optB88-vdW//r²SCAN+rVV10 gives bis(ethylcyclopentadienyl)ruthenium adsorbed on a full inhibitor layer of diethyl sulfide (bound by Et2S → C2H5S* + C2H5*; 2.2 per nm²), less one molecule per cell, on bare TiN(100) (1.78 nm² cell) (remark: not checked against measurements) an adsorption energy for molecular (undissociated) adsorption, negative if favorable of -1.34 eV.

r²SCAN+rVV10 predicts that HfCl4 adsorbed on a full inhibitor layer of pivalic acid (bound by tBuCOOH + OH* → C5H9O2* + H2O; 3.3 per nm²) on a-HfO2 (6.7 OH/nm²) (1.19 nm² surface unit cell) (remark: not checked against measurements; it binds more strongly between the inhibitors; one patch of a glass that a learned potential made) has an adsorption energy for molecular (undissociated) adsorption, negative if favorable of -0.46 eV.

rev-vdW-DF2//r²SCAN+rVV10 gives dicarbonyl(cyclopentadienyl)(ethyl)ruthenium adsorbed on a full inhibitor layer of bis(dimethylamino)dimethylsilane (bound by SiMe2(NMe2)2 + H* → SiC4H12N* + C2H7N; 2.1 per nm²) on a-SiO2 (4.1 OH/nm²) (1.45 nm² surface unit cell) (remark: not checked against measurements; one patch of a glass that a learned potential made; the slab has a lower form) an adsorption energy for molecular (undissociated) adsorption, negative if favorable of -0.72 eV.

rev-vdW-DF2//r²SCAN+rVV10 gives H2O adsorbed on a full inhibitor layer of butanethiol (bound by BuSH → C4H9S* + ½ H2; 6.1 per nm²) on bare W(110) (1.48 nm² cell) (remark: r2SCAN+rVV10 missed its lab check on layers' densities and losses; includes a rearrangement of the surface) an adsorption energy for molecular (undissociated) adsorption, negative if favorable of 0.04 eV.

rev-vdW-DF2//r²SCAN+rVV10 gives tetrakis(dimethylamido)hafnium adsorbed on a full inhibitor layer of aniline (bound by aniline → C6H6N* + ½ H2; 4.0 per nm²), less one molecule per cell, on Ru(0001) + (2×2)-O_hcp at θ = 1/4 (1.76 nm² surface unit cell) (remark: not checked against measurements) an adsorption energy for molecular (undissociated) adsorption, negative if favorable of -0.91 eV.